Calculated properties

| Formula | Symmetry | System | Theory | Result |
|---|---|---|---|---|
| Al2As5BGa2 | R3m | +1% isotropic strain within the (10-10) plane | PET-OMat-S+D3(BJ) (machine-learned potential) | energy relative to the unstrained cell 2.030 meV/atom; mean in-plane stress, positive in tension 1.542 GPa |
| CdHfN2 | R-3m | +0.8% isotropic strain within the (0001) plane | HSE12 | calculated band gap 3.20 eV |